crystal & case & method & remark & mean H-N ICOHP for added H bonded to 1 N [eV] & average H–N ICOBI of added H atoms coordinated to 1 N \\
\hline
GaN(0001) with three F for every four top Ga atoms, after adsorption of 5.7 HF per nm² & cell area 1.05 nm² & r2SCAN+rVV10 & a rebuilt layer, which a real surface needn't reach; from a provisional projection; the polar slab has an unscreened field & -8.88 & 0.82 \\